Computed values

A V_Y× center in Ca₃Y (P4/nmm, No. 129) (cell size N_atoms = 32) was studied in hybrid DFT (HSE06), where its density of electronic states g(E) within roughly 0.4 eV on either side of the Fermi level equals 0.960 states/eV per atom. Within DFT (r2SCAN), a Ga_B center in BNb₅Si₃ (P6₃/mcm, No. 193) (1 in every 4 substituted) is found to have a density of electronic states g(E) within roughly 0.4 eV on either side of the Fermi level of 0.435 states/eV per atom. Within AM05, a Sb_Bi center in AgBi₂Pt (P-3m1, No. 164) (1 in every 18 substituted) is found to have a density of electronic states g(E) within roughly 0.4 eV on either side of the Fermi level of 0.380 states/eV per atom. A V_Nb× center in C₃NbTa₂ (P-3m1, No. 164) (cell size N_atoms = 48) was studied in hybrid DFT (HSE06), where its density of electronic states g(E) within roughly 0.4 eV on either side of the Fermi level equals 0.252 states/eV per atom. Within DFT (PBEsol), Ge₂LaPt (Cmcm, No. 63) is found to have a density of electronic states g(E) within roughly 0.4 eV on either side of the Fermi level of 0.376 states/eV per atom. BiF₂Sr₂ (I4/mmm, No. 139) was studied in AM05, where its density of electronic states g(E) within roughly 0.4 eV on either side of the Fermi level equals 0.159 states/eV per atom. Within hybrid DFT (HSE06), LaRhSn₂ (P2₁/m, No. 11) is found to have a density of electronic states g(E) within roughly 0.4 eV on either side of the Fermi level of 0.318 states/eV per atom. Within hybrid DFT (HSE06), a Ga_Pt center in fluorite-type PtSn₂ (Fm-3m, No. 225) (1 in every 8 substituted) (remark: doubtful) is found to have a density of electronic states g(E) within roughly 0.4 eV on either side of the Fermi level of 0.361 states/eV per atom. A Li_Cu center in Cu₃Pt (Pm-3m, No. 221) (1 in every 24 substituted) was studied in r2SCAN+rVV10, where its density of electronic states g(E) within roughly 0.4 eV on either side of the Fermi level equals 0.442 states/eV per atom. Within hybrid DFT (HSE06), an Al_Ni center in NbNi₂ (Fd-3m, No. 227) (1 in every 16 substituted) is found to have a density of electronic states g(E) within roughly 0.4 eV on either side of the Fermi level of 0.954 states/eV per atom. A Ca_Sn× center (site 3 of 3) in Ca₂IrSn₈ (P4/mmm, No. 123) (cell size N_atoms = 33) was studied in HISS, where its density of electronic states g(E) within roughly 0.4 eV on either side of the Fermi level equals 0.331 states/eV per atom. Within DFT-LDA, Mn substituting for Ir in IrCo2Al3 (P4/mmm) (1 in 4) is found to have a density of electronic states g(E) within roughly 0.4 eV on either side of the Fermi level of 0.492 states/eV per atom, a spin polarisation near the Fermi level of -20.20 %, a M_tot per cell of 1.065 μB and a maximum atom-resolved spin moment of 1.352 μB. Within hybrid DFT (HSE06), a S_Se center in Sc₃Se₂Si (Immm, No. 71) (10% S doping) is found to have a density of electronic states g(E) within roughly 0.4 eV on either side of the Fermi level of 0.268 states/eV per atom. Sb₂ScY (R-3m, No. 166) was studied in AM05, where its density of electronic states g(E) within roughly 0.4 eV on either side of the Fermi level equals 0.194 states/eV per atom. Within DFT (PBEsol), a V_Rh× center in Ga₂RhRu (P4/mmm, No. 123) (cell size N_atoms = 32) is found to have a density of electronic states g(E) within roughly 0.4 eV on either side of the Fermi level of 0.461 states/eV per atom. A Cl_P center (next to 3 Ta and 3 W) in MoP₄TaW₂ (P-6m2, No. 187) (1 in every 16 substituted) was studied in TM, where its density of electronic states g(E) within roughly 0.4 eV on either side of the Fermi level equals 0.465 states/eV per atom. Within HSE06+D3(BJ), a V_Se× center (site 1 of 3) in Pt₃S₂Se₃Te (P3m1, No. 156) (cell size N_atoms = 36) is found to have a density of electronic states g(E) within roughly 0.4 eV on either side of the Fermi level of 0.163 states/eV per atom. Within r2SCAN+rVV10, Ag substituting for Pt (13-fold site) in Pt2PdGe (Fmmm) (1 in 16) is found to have a density of electronic states g(E) within roughly 0.4 eV on either side of the Fermi level of 0.303 states/eV per atom. Within DFT (r2SCAN), Hf7ZrC3N5 (P3m1) is found to have a density of electronic states g(E) within roughly 0.4 eV on either side of the Fermi level of 0.251 states/eV per atom. A V_Br× center (site 2 of 2) in Br₄OTlW (C2/m, No. 12) (cell size N_atoms = 28) was studied in DFT (r2SCAN), where its density of electronic states g(E) within roughly 0.4 eV on either side of the Fermi level equals 0.581 states/eV per atom. Within DFT (PBEsol), a neutral Ba vacancy in Ba2HfFeO6 (Fm-3m) (30-atom cell) is found to have a density of electronic states g(E) within roughly 0.4 eV on either side of the Fermi level of 0.245 states/eV per atom, a spin polarisation near the Fermi level of -91.08 %, a M_tot per cell of 8 μB and a maximum atom-resolved spin moment of 1.984 μB. Within DFT (r2SCAN), W2Pt4Ni3 (C2/m) is found to have a density of electronic states g(E) within roughly 0.4 eV on either side of the Fermi level of 0.520 states/eV per atom. CrN₂Ni (I-42d, No. 122) was studied in DFT (r2SCAN) (remark: doubtful), where its density of electronic states g(E) within roughly 0.4 eV on either side of the Fermi level equals 0.305 states/eV per atom and its maximum atom-resolved spin moment equals 1.618 μB. Within hybrid DFT (HSE06), AgF₆PdRb₂ (I4/mmm, No. 139) is found to have a density of electronic states g(E) within roughly 0.4 eV on either side of the Fermi level of 0.243 states/eV per atom. Within SOGGA, BC₃Sc₃ (P4/mmm, No. 123) is found to have a density of electronic states g(E) within roughly 0.4 eV on either side of the Fermi level of 0.270 states/eV per atom. Within r2SCAN+rVV10, a Fe_Sn center in alpha-OSn (1 in every 16 substituted) is found to have a density of electronic states g(E) within roughly 0.4 eV on either side of the Fermi level of 0.028 states/eV per atom, a spin polarisation near the Fermi level of -12.06 %, a M_tot per cell of 4 μB and a maximum atom-resolved spin moment of 3.499 μB. A Br atom occupying an As lattice site (6-fold site) in WAs₂ (C2/m) (x_Br = 8.33%) was studied in OFR2, where its density of electronic states g(E) within roughly 0.4 eV on either side of the Fermi level equals 0.480 states/eV per atom. An Y_La center (next to 6 Te) in La₄STe₃ (R-3m, No. 166) (1 in every 16 substituted) was studied in v2-sregTM, where its density of electronic states g(E) within roughly 0.4 eV on either side of the Fermi level equals 0.618 states/eV per atom. Cu₄RuTa (F-43m, No. 216) was studied in DFT-LDA, where its density of electronic states g(E) within roughly 0.4 eV on either side of the Fermi level equals 0.615 states/eV per atom. Pd₄Si₃Y₂Zn (P-4m2, No. 115) was studied in DFT (r2SCAN), where its density of electronic states g(E) within roughly 0.4 eV on either side of the Fermi level equals 0.486 states/eV per atom. Pd₆SiY₂ (R-3m, No. 166) was studied in optB86b-vdW, where its density of electronic states g(E) within roughly 0.4 eV on either side of the Fermi level equals 0.372 states/eV per atom. Cu₇Sc₃Zn₂ (R-3m, No. 166) was studied in r2SCAN+D3(BJ), where its density of electronic states g(E) within roughly 0.4 eV on either side of the Fermi level equals 0.619 states/eV per atom.